Calculated properties

Formula, Symmetry, System, Theory, DOS near EF (about ±0.4 eV) [states/eV per atom]
A15 V3Si, Pm-3n, "Pb substituting for Si, 25% Pb", r²SCAN+SOC, 1.049